DFT results

HfO₂ (amorphous, 6.7 surface F per nm²), surface O atom (bonded to 3 Hf, and to Al of the adsorbate; 3.1 Å below the adsorbate-free surface's top heavy atom) beside intact adsorbed AlMe3, adsorbed at a surface density of 0.84 × 10¹⁴ per cm² by r2SCAN ΔSCF on r2SCAN+rVV10 geometries (remark: its lab check passed, but had no case like this; one small patch, and a learned potential made the glass; the surface is metastable, as it has a lower form) -> O 1s core ionization energy (relative to the vacuum level of the surface with no adsorbate, calibrated using one experimental peak) 536.55 eV, O 1s chemical shift referenced to the substrate's own O 1s line 0.91 eV, initial-state component of the O 1s binding energy shift with respect to the substrate line 0.71 eV, ΔBE_final(O 1s) vs. substrate peak 0.20 eV